First-principles data

Crystal; Space group; Case; Theory; Remark; Result
InPdBa; P2_13, no. 198; -; PBEsol; -; "Poisson's ratio (Hill average) 0.417; longitudinal speed of sound in a polycrystal 2.765 km/s; transverse speed of sound in a polycrystal 1.041 km/s; elastic Debye temperature 112.7 K"
MnKF3; P2_1/m, no. 11; (100)-oriented surface, film thickness 8.8 Å; HSEsol; not the ground state; calculated band gap 3.7 eV